Relaxed structures from a DFT study of the aqueous half-reaction [Cu(C4H4O4)(H2O)5] + e⁻ ⇌ [Cu(C4H4O4)(H2O)2]⁻ + 3 H2O; ligand, in any protonation state: succinate

They can include metastable forms and fragments. Learned potentials proposed many of the starting structures.

A dissolved species (4 C, 1 Cu, 6 H and 5 O atoms, charge -1, singlet), relaxed in B3LYP-D4 in a continuum of water:
16
pbc="F F F"
Cu -0.624 -1.587 0.555
O -1.035 1.237 -2.445
C -0.729 0.916 -1.268
O -1.414 0.117 -0.554
C 0.508 1.591 -0.661
C 1.171 0.907 0.543
C 1.91 -0.373 0.162
O 1.291 -1.496 0.278
O 3.081 -0.298 -0.266
H 0.17 2.595 -0.35
H 1.241 1.756 -1.465
H 1.905 1.604 0.972
H 0.418 0.691 1.316
O -2.37 -2.295 1.2
H -3.11 -2.116 0.595
H -2.412 -3.246 1.388

A dissolved species (4 C, 1 Cu, 8 H and 6 O atoms, charge -1, singlet), relaxed in B3LYP-D4 in a continuum of water:
19
pbc="F F F"
Cu 0.654 -0.564 -1.627
O -0.942 -1.431 0.946
C -0.283 -0.415 1.326
O 0.937 -0.444 1.657
C -0.999 0.935 1.331
C -1.054 1.572 -0.078
C 0.304 2.051 -0.593
O 0.942 1.318 -1.442
O 0.756 3.14 -0.186
H -2.034 0.786 1.674
H -0.498 1.622 2.028
H -1.495 0.86 -0.792
H -1.714 2.451 -0.027
O 2.541 -1.35 -0.333
O -0.191 -2.351 -1.454
H 2.553 -2.318 -0.37
H 2.036 -1.134 0.491
H -0.965 -2.496 -2.021
H -0.547 -2.232 -0.53

A dissolved species (4 C, 1 Cu, 6 H and 5 O atoms, charge -1, singlet), relaxed in B3LYP-D4 in a continuum of water:
16
pbc="F F F"
Cu -3.115 -0.531 1.298
O 1.987 1.583 0.573
C 2.456 0.991 -0.511
O 3.627 1.146 -0.839
C 1.487 0.16 -1.332
C 0.624 -0.86 -0.568
C -0.536 -0.288 0.23
O -0.42 0.828 0.8
O -1.585 -1.008 0.301
H 0.836 0.869 -1.873
H 2.081 -0.369 -2.087
H 1.247 -1.432 0.143
H 0.221 -1.59 -1.283
O -4.616 -0.082 2.27
H 0.995 1.352 0.713
H -5.29 -0.77 2.167

A dissolved species (4 C, 1 Cu, 6 H and 5 O atoms, charge -1, singlet), relaxed in B3LYP-D4 in a continuum of water:
16
pbc="F F F"
Cu -0.412 -0.162 1.764
O 1.252 -0.986 1.222
C 1.803 -0.755 0.082
O 2.736 -1.458 -0.361
C 1.276 0.405 -0.759
C 0.206 -0.034 -1.77
C -1.175 -0.414 -1.223
O -1.545 0.045 -0.095
O -1.905 -1.13 -1.957
H 0.875 1.193 -0.104
H 2.124 0.827 -1.318
H 0.575 -0.868 -2.388
H 0.023 0.801 -2.468
O -1.831 0.491 3
H -2.471 1.088 2.577
H -1.532 0.957 3.798

A dissolved species with 12 outer waters (4 C, 1 Cu, 30 H and 17 O atoms, charge -1, singlet), relaxed in B3LYP-D4 in a continuum of water:
52
pbc="F F F"
Cu -0.58 -0.166 2.397
O -0.923 2.011 -0.939
C -0.948 2.265 0.299
O -1.769 1.73 1.103
C 0.085 3.231 0.871
C 1.014 2.568 1.912
C 1.669 1.314 1.354
O 1.127 0.177 1.639
O 2.67 1.404 0.617
H -0.453 4.054 1.368
H 0.679 3.657 0.053
H 1.8 3.288 2.182
H 0.448 2.315 2.819
O -2.209 -0.872 3.141
H -2.92 -0.657 2.47
H -2.144 -1.869 3.164
O -3.776 -0.133 1.103
H -3.118 0.578 0.919
H -3.533 -0.863 0.481
O 2.26 0.689 -3.609
H 1.509 0.132 -3.922
H 1.825 1.511 -3.274
O -2.376 2.569 3.629
H -2.577 1.73 4.069
H -2.105 2.302 2.716
O 3.24 -0.483 -1.349
H 2.9 -0.053 -2.178
H 3.067 0.173 -0.631
O -0.819 -3.637 0.509
H -0.079 -3.053 0.214
H -0.618 -4.515 0.154
O -0.008 -0.765 -4.321
H -0.409 -0.728 -3.414
H 0.134 -1.708 -4.495
O -2.939 -2.119 -0.624
H -2.317 -1.537 -1.126
H -2.328 -2.741 -0.174
O 1.026 -1.749 -0.281
H 1.097 -1.096 0.457
H 1.836 -1.554 -0.805
O 1.02 2.926 -2.586
H 0.569 3.45 -3.264
H 0.299 2.626 -1.97
O -1.818 -3.513 3.064
H -2.62 -4.057 3.064
H -1.437 -3.61 2.157
O -0.978 -0.584 -1.782
H -0.249 -0.984 -1.246
H -1.03 0.356 -1.479
O 5.907 -1.084 -1.537
H 4.941 -0.88 -1.468
H 5.961 -2.047 -1.45

A dissolved species with 12 outer waters (4 C, 1 Cu, 30 H and 17 O atoms, charge -1, singlet), relaxed in B3LYP-D4 in a continuum of water:
52
pbc="F F F"
Cu -2.29 -1.824 -0.478
O 3.175 -0.777 -0.155
C 3.587 -0.811 -1.409
O 4.772 -0.631 -1.674
C 2.55 -1.038 -2.492
C 1.502 -2.14 -2.256
C 0.403 -1.796 -1.27
O 0.687 -1.168 -0.215
O -0.776 -2.189 -1.546
H 2.045 -0.07 -2.65
H 3.101 -1.262 -3.414
H 1.987 -3.059 -1.885
H 1.037 -2.395 -3.217
O -3.783 -1.389 0.534
H 2.154 -0.913 -0.098
H -4.39 -2.131 0.668
O 1.204 2.428 2.23
H 0.495 1.869 1.817
H 1.177 3.267 1.746
O -1.018 0.645 -3.266
H -1.445 1.069 -2.48
H -0.903 1.368 -3.899
O -0.687 0.85 1.086
H -0.265 0.059 0.682
H -1.404 0.511 1.68
O 3.621 1.141 1.965
H 3.516 0.501 1.236
H 2.752 1.609 2.03
O -4.678 0.932 -0.277
H -5.443 0.869 -0.866
H -4.433 -0.011 -0.015
O -2.817 -0.004 2.586
H -3.212 -0.594 1.878
H -3.386 0.8 2.569
O 5.875 2.505 1.336
H 5.667 3.188 0.68
H 5.001 2.095 1.567
O -4.46 2.214 2.131
H -5.296 2.209 2.62
H -4.674 1.826 1.247
O -2.15 1.823 -1.059
H -3.07 1.535 -0.863
H -1.623 1.509 -0.286
O -1.641 -3.204 -3.99
H -1.281 -2.871 -3.139
H -1.501 -4.162 -3.955
O -2.72 -1.22 5.038
H -2.792 -0.782 4.153
H -3.632 -1.445 5.275
O 6.839 0.169 0.081
H 6.538 1.008 0.495
H 6.085 -0.114 -0.478

A dissolved species with 12 outer waters (4 C, 1 Cu, 32 H and 18 O atoms, charge -1, singlet), relaxed in B3LYP-D4 in a continuum of water:
55
pbc="F F F"
Cu -0.171 -0.884 -0.956
O -1.44 -0.839 1.871
C -0.938 0.321 1.953
O 0.259 0.531 2.307
C -1.812 1.508 1.563
C -2.036 1.61 0.036
C -0.768 1.967 -0.721
O -0.048 1.029 -1.208
O -0.433 3.174 -0.833
H -2.797 1.381 2.036
H -1.365 2.437 1.94
H -2.437 0.662 -0.35
H -2.777 2.4 -0.148
O 1.668 -0.903 0.484
O -0.802 -2.735 -1.075
H 1.885 -1.806 0.804
H 1.293 -0.413 1.253
H -1.784 -2.745 -1.27
H -0.708 -3.108 -0.15
O -0.161 4.941 2.906
H 0.468 4.212 2.689
H -0.707 5.04 2.095
O -3.425 -2.59 -1.45
H -3.879 -3.447 -1.46
H -3.665 -2.175 -0.578
O 3.153 -3.353 -1.599
H 2.35 -3.583 -2.124
H 3.262 -2.379 -1.706
O 0.803 -3.97 -2.937
H 0.169 -3.592 -2.281
H 0.629 -4.924 -2.936
O 1.616 2.893 2.285
H 1.086 2.058 2.254
H 1.888 3.067 1.357
O -0.469 -3.388 1.48
H -0.669 -2.46 1.75
H 0.508 -3.461 1.449
O 2.255 3.431 -0.403
H 2.52 4.354 -0.53
H 1.31 3.394 -0.69
O 2.289 -3.557 0.961
H 2.655 -3.563 0.033
H 3.034 -3.756 1.547
O -1.695 5.139 0.547
H -1.268 4.424 0.007
H -1.507 5.96 0.068
O 3.445 -0.566 -1.575
H 2.966 0.005 -2.217
H 2.87 -0.549 -0.777
O -3.896 -1.36 0.92
H -2.999 -1.134 1.293
H -4.306 -1.939 1.579
O 1.905 1.198 -3.128
H 1.496 0.796 -3.909
H 1.181 1.241 -2.458

A dissolved species with 12 outer waters (4 C, 1 Cu, 32 H and 18 O atoms, charge -1, singlet), relaxed in B3LYP-D4 in a continuum of water:
55
pbc="F F F"
Cu -0.704 -0.801 1.074
O 0.037 1.568 -1.872
C -0.607 1.712 -0.797
O -1.592 0.976 -0.471
C -0.183 2.808 0.173
C 0.169 2.288 1.582
C 1.316 1.293 1.545
O 1.049 0.075 1.24
O 2.489 1.677 1.768
H -1.026 3.51 0.271
H 0.666 3.36 -0.251
H 0.454 3.141 2.211
H -0.71 1.801 2.03
O -2.369 -1.676 1.747
H -3.013 -1.056 2.181
H -2.831 -2.077 0.972
O -0.402 -2.449 -0.53
H -1.319 -2.751 -0.692
H -0.121 -1.955 -1.337
O 2.694 2.355 -2.116
H 1.744 2.129 -1.991
H 2.944 2.858 -1.312
O -3.068 -0.542 -2.199
H -2.466 0.012 -1.64
H -2.5 -0.914 -2.911
O -3.534 2.025 1.075
H -2.802 1.644 0.519
H -4.266 2.174 0.459
O -1.427 -1.771 -4.123
H -0.581 -1.617 -3.646
H -1.583 -2.725 -4.053
O 2.764 -1.094 -0.741
H 2.193 -0.618 -0.101
H 2.657 -2.031 -0.464
O -4.004 0.107 2.92
H -4.939 -0.146 2.903
H -3.917 0.841 2.255
O 0.69 -0.95 -2.582
H 0.381 -0.033 -2.37
H 1.539 -1.038 -2.091
O 3.417 3.766 0.249
H 3.105 3.079 0.884
H 4.379 3.787 0.358
O 1.982 -3.569 0.414
H 1.076 -3.294 0.151
H 2.151 -3.097 1.26
O 2.523 -1.883 2.619
H 1.918 -1.212 2.235
H 3.396 -1.513 2.38
O 4.535 -0.168 1.402
H 4.237 -0.56 0.559
H 3.838 0.51 1.575
O -3.198 -2.706 -0.622
H -3.904 -3.324 -0.86
H -3.275 -1.924 -1.238
